First-principles data

When NiCu3 (space group Cmme) is calculated with vdW-DF, the formation energy is 0.03 eV per atom.
When W2SeTe3 (space group P3m1) is calculated with LAK (remark: doubtful: it includes the strain energy of another functional's geometry), the formation energy is -0.02 eV per atom.